rhombohedral Mg3ZnGaTaO8 in R3m, #160, ion: Mn4+ by r2SCAN+U, scaled to measurement → r2SCAN+U ²E → ⁴A₂ transition energy of Mn⁴⁺ 1.87 eV